GePb3C3Sn (Pm), +2% biaxial strain in the (100) plane
functional: DFT (PBEsol)
average volume per atom: 21 Å^3/atom

titanium tribromide, sheet
functional: DFT (PBEsol)
formation enthalpy: -1.4 eV per atom

GaScSi2O7 (C2, monoclinic)
functional: DFT (PBEsol)
calculated energy gap: 3.9 eV

AlGa4BN6 (P3m1, trigonal)
functional: rev-vdW-DF2
harmonic mean of the directional hole effective masses: 0.599 m₀

hafnium molybdenum nitride (HfMoN2) (P4/mmm, tetragonal)
functional: r2SCAN meta-GGA
K0: 312 GPa

rhodium boride (Rh5B4) (P6_3/mmc, hexagonal), [11-20] axis strained uniaxially by -1%
functional: r2SCAN meta-GGA
a-axis length: 3.317 angstrom
c-axis length: 20.46 angstrom
volumetric mass density: 9.559 g/cm³
⟨dNN⟩: 2.117 angstrom
shortest Rh–neighbor distance in the first coordination shell: 2.064 angstrom
maximum distance from Rh to its first-shell neighbors: 2.304 angstrom
experiment: unstrained Rh5B4 (hexagonal, P63/mmc): a = 3.306, c = 20.394 Å, density = 9.6 g/cm³ (theoretical density from lattice)

scandium cobalt arsenide (Sc2Co3As4) (I4/mmm, tetragonal)
functional: DFT (PBE)
net magnetic moment μ: 0.0 Bohr magnetons per atom

sodium bismuth sulfide (R-3m, rhombohedral), under biaxial strain of +2.25% in the (0001) plane
functional: DFT (PBEsol)
a-axis length: 4.103 angstrom
c-axis length: 19.76 angstrom
volumetric mass density: 5.121 g/cm³
⟨dNN⟩: 2.862 angstrom
shortest Na–neighbor distance in the first coordination shell: 2.932 angstrom
maximum distance from Na to its first-shell neighbors: 2.932 angstrom